First-principles data

formula; system; method; remark; Ta–H bond length [Å]; lower end of the Ta–Ta bond-length range [Å]; d_max(Ta–Ta) [Å]; bond length between surface Ta and adsorbate Si [Å]
bare Ta(110); "surface Ta atom (bonded to 2 H and 10 Ta, and to Si of the adsorbate; 0.1 Å above the adsorbate-free surface's top heavy atom) beside reacted SiH4 (split into SiH (on Ta) and 3 × H (on Ta)), coverage 0.81 per nm²"; r2SCAN+rVV10; other products may be lower; 2.06; 2.85; 3.40; 3.06